First-principles data

NaCl-type caesium fluoride by HSE06 (remark: of the electrons alone, at long wavelengths) → refractive index (RI) 1.48, birefringence 0.000; vs lab value: refractive index 1.48 (at 390 nm)